DFT results

[WC] Li2TaNbO6 (space group R-3): conduction-band effective mass = 0.60 m0